Simulation summary

Task: estimate the DFT (r2SCAN) result for Gd4CaO7 (C2/m).
Answer: volume per atom 14.4 Å³/atom

Task: estimate the DFT-LDA result for AlCrNb (Amm2).
Answer: volume per atom 14.1 Å³/atom

Q: What does DFT (PBEsol) give for Hf4NbN5 (I4/m)?
A: The volume per atom is 11.2 Å³/atom.

Q: What does r²SCANh give for SnNb(PO4)3 (R3c)?
A: The theoretical band gap is 4.52 eV.